Computed values

Formula  Symmetry  Theory  Result
Mg₂NiIr₃Ge₄  P4̄m2, No. 115  DFT-r2SCAN  reflectivity for light of wavelength 450 nm 52 %; reflectivity for light of wavelength 550 nm 59 %; reflectivity for light of wavelength 633 nm 56 %; reflectivity for light of wavelength 650 nm 56 %
La₆Mg₄Pd₁₃  Im3̄m, No. 229  DFT-r2SCAN  real dielectric function ε_1(633 nm) 2.0; absorptive part ε_2 of the complex permittivity for 633 nm light 19
V5W4Pd  P4/mmm  DFT-r2SCAN  interband ε_2 at 0.5 eV 119; interband ε_2 at 0.75 eV 80; interband ε_2 at 1 eV 63; interband ε_2 at 1.25 eV 46; interband ε_2 at 1.5 eV 34; interband ε_2 at 2 eV 23
SrCaSn  P4/nmm, No. 129  DFT-r2SCAN  mean net atomic charge of Sr from Bader analysis 1.34 e; mean net atomic charge of Ca from Bader analysis 1.28 e; mean net atomic charge of Sn from Bader analysis -2.62 e
CeNi₂Al₃  P6/mmm, No. 191  DFT-r2SCAN  L* (CIELAB colour) 72; a* 5; CIE 1976 b* coordinate -4; CIELAB chroma C* 6
Ba₃SrTe₂O₉  P3̄m1, No. 164  DFT-r2SCAN  interband ε_2 at 3 eV 0.32; interband ε_2 at 5 eV 1.5
Cs₂AgF₆  I4/mmm, No. 139  DFT-r2SCAN  crystallographic density D_x 4.37 g/cm^3
Tb₃ReB₇  Cmcm, No. 63  DFT-r2SCAN  average interband dielectric loss factor ε″ over the 800–2500 nm band 19
La₃Pt₇Au₂  R3̄m, No. 166  DFT-r2SCAN  lanthanum 5d density of states at the Fermi energy per eV per lanthanum atom 0.51; lanthanum 4f density of states at the Fermi energy per eV per lanthanum atom 0.062; platinum 5d density of states at the Fermi energy per eV per platinum atom 0.41; gold 5d density of states at the Fermi energy per eV per gold atom 0.095
K₃MnIn₃Br₈  R3̄m, No. 166  r²SCAN+U+rVV10  formation energy -1.29 eV per atom
Sc₄Mg₅Pd₂  P2/m, No. 10  DFT-r2SCAN  reflectivity for light of wavelength 450 nm 50 %; reflectivity for light of wavelength 550 nm 56 %; reflectivity for light of wavelength 633 nm 60 %; reflectivity for light of wavelength 650 nm 61 %
La₄P₃O₄  Amm2, No. 38  DFT-r2SCAN  real dielectric function ε_1(633 nm) 4.9; absorptive part ε_2 of the complex permittivity for 633 nm light 1.4
Hf₂Ti₄TaNb₂  P1̄, No. 2  DFT-r2SCAN  ρλ figure of merit along the worst transport axis 27.9 ×10⁻¹⁶ Ω m²
Ca₅Pt₄Au  P4/mmm, No. 123  DFT-r2SCAN  number of 5d electrons per platinum atom in filled states 9.5; E_F-referenced center of mass of the occupied Pt 5d partial DOS -2.61 eV; number of 5d electrons per gold atom in filled states 9.9; E_F-referenced center of mass of the occupied Au 5d partial DOS -4.74 eV
CaMgZnIn  F4̄3m, No. 216  DFT-r2SCAN  Ca–In nearest-neighbor distance 3.09 Å; Mg–Zn nearest-neighbor distance 3.09 Å
Ca₂AuSi₃  Fmmm, No. 69  DFT-r2SCAN  shear modulus μ 54.5 GPa; E-modulus 132 GPa; Poisson's ratio 0.21; crystallographic density D_x 4.71 g/cm^3; bulk modulus B 70.1 GPa; universal elastic anisotropy index 0.98
MgZr₄Ag  P4/mmm, No. 123  DFT-r2SCAN  Zr–Ag nearest-neighbor distance 3.03 Å; nearest-neighbour Zr–Zr distance 3.13 Å; nearest-neighbour Mg–Mg distance 3.17 Å
Ac₂O(CN₂)₂  C2/c, No. 15  DFT-r2SCAN  volume per atom 15.2 Å³/atom
Sr₂CuIn₈  P4/mmm, No. 123  DFT-r2SCAN  ρλ figure of merit along the worst transport axis 18.8 ×10⁻¹⁶ Ω m²
Cd₃(PO₄)₂  P2₁/c, No. 14  r²SCAN shifted to the HSE06 gap  index of refraction at 589 nm almost perpendicular to the ab-plane 1.72; n (λ = 589 nm, E at 4° to a) 1.73; refractive index at 589 nm for light polarized along b 1.75
YRhP  I4₁md, No. 109  DFT-r2SCAN  mean Y Bader volume 14.6 Å3; mean Rh Bader volume 20.9 Å3; mean P Bader volume 19.8 Å3
MgMnF₅  P1̄, No. 2  r²SCAN+U  elastic tensor component C11 102 GPa; elastic tensor component C12 54.9 GPa; elastic tensor component C13 26.5 GPa; elastic tensor component C22 129 GPa; elastic tensor component C23 48.3 GPa; elastic tensor component C33 86.8 GPa
Cs₃Ho₂ScTe₆  C2/m, No. 12  r²SCAN+rVV10  density-of-states mass of conduction electrons 1.3 m0; electron effective density of states (Nc) at 300 K 3.9e+19 per cm³; energy separation between the two lowest conduction bands 0.20 eV; hole effective mass 0.50 m0; hole density-of-states effective mass 1.0 m0; effective density of states in the valence band at 300 K 2.6e+19 per cm³
C₁₅H₈Cl₄N₂O  P1̄, No. 2  r²SCAN+rVV10  number of 2p electrons per carbon atom in filled states 2.6; occupied C 2p band center relative to the valence band maximum -5.23 eV; number of 1s electrons per hydrogen atom in filled states 0.7; occupied H 1s band center relative to the valence band maximum -6.02 eV; number of 2p electrons per oxygen atom in filled states 4.7; occupied O 2p band center relative to the valence band maximum -3.37 eV